[r2SCAN+rVV10] Se2 W1 (P-6m2, no. 187), external pressure of 1 GPa: lattice constant a = 3.293 Å, lattice constant c = 20.01 Å, density = 9.060 g/cm³, mean distance to the nearest neighbour = 2.530 Å, shortest distance from W to its first shell of neighbours = 2.530 Å, longest distance from W to its first shell of neighbours = 2.531 Å [experimental value: Se2 W1 (P63/mmc) at ambient pressure: density 9.2 g/cm³]
[PET-OMat-S (machine-learned potential)] C2 Hf1 N2 W3 (R-3m, no. 166) (remark: without LO-TO splitting): highest zone-center phonon frequency = 624 cm⁻¹
[DFT (LDA)] Mo1 Pb1 Se3 Te1 (Pm, no. 6): density of states within about 0.2 eV of the Fermi level = 0.671 states/eV per atom
[mBJ] Al1 Ga2 P3 (Cm, no. 8), (010) plane strained biaxially by +2%: mean electron effective mass = 0.33 electron masses
[r2SCAN+rVV10] C4H16Cl4FeN2 (P21/c, no. 14): net magnetic moment = 0.15 μB per atom
[r2SCAN+D3(BJ)] C23H12F3NO6Se4 (P-1, no. 2), in the unit cell of C23H12F3NO6S4: hole mass (harmonic mean over directions) = 2.871 m_e
[optB88-vdW] Ir1 K1 S2 (R-3m, no. 166): formation energy = -1.02 eV per atom
[mBEEF] Pt2 Se3 Te3 Ti1 (P3m1, no. 156): density of states within about 0.2 eV of the Fermi level = 0.332 states/eV per atom
[DFT-PBEsol] Bi4 Sc5 Se1 (Immm, no. 71): density of states within about 0.2 eV of the Fermi level = 0.311 states/eV per atom
[DFT-r2SCAN] Ga6 Ta5 (Cmmm, no. 65): density of states within about 0.4 eV of the Fermi level = 0.405 states/eV per atom
[DFT-HSE06] Bi1 La1 Na2 Se4 (P2/m, no. 10): theoretical smallest direct gap = 2.484 eV
[DFT-PBEsol] Cr1 Pd6 Pt1 (P4/mmm, no. 123): transverse speed of sound in a polycrystal = 2.362 km/s, elastic Debye temperature = 324.8 K
[MEAM (force field)] Co3 Mn4 Ni1 (I4/mmm, no. 139) (remark: without LO-TO splitting): highest zone-center phonon frequency = 264 cm⁻¹
[DFT-HSE06] Fe1 Ni1 Pd2 (P4/mmm, no. 123), (001) plane strained biaxially by -1%: net magnetic moment = 1.32 μB per atom
[r2SCAN+D3(BJ)] Mo1 S1 Te1 (P63mc, no. 186): bulk modulus = 54 GPa
[DFT (LDA)] Hf3 N6 V1 Zr2 (P3m1, no. 156): density of states within about 0.4 eV of the Fermi level = 0.417 states/eV per atom
[BEEF-vdW] Cd4 Se5 Sn1 (I4/mmm, no. 139), ε_[110] = +1.5%, uniaxial: volume = 25.3 Å³ per atom
[MS1] Fe2 P2 U1 (P4/nmm, no. 129), (001) plane strained biaxially by +1.5%: theoretical band gap = 0.00 eV
[DFT-HSE06] Ag1 B1 C4 N4 (P-43m, no. 215), ε_[001] = +0.8%, uniaxial: volume = 19.3 Å³ per atom
[DFT-PBEsol] Ag1 Co1 Mg4 Pd2 (R-3m, no. 166) (remark: not the ground state): reflectance at 589 nm = 70.50 %, refractive index at 589 nm = 1.609, extinction coefficient at 589 nm = 3.874, refractive index at 193 nm = 1.024, extinction coefficient at 193 nm = 1.345
[SevenNet-0 (machine-learned potential)] Ti2Ta2Nb2C3 (C2/m), +0.75% uniaxial strain along [100]: volume = 14.0 Å³ per atom
[SevenNet-l3i5 (machine-learned potential)] Ni7 Ti1 (P-6m2, no. 187), in the unit cell of VNi7: bulk modulus = 225 GPa
[rVV10] ordered Cd0.5Zn0.5O (Pmmm, no. 47), external pressure of 8 GPa: volume = 11.4 Å³ per atom
[DFT-PBEsol] In1 Ni2 U2 (P4/mbm, no. 127): net magnetic moment = 0.44 μB per atom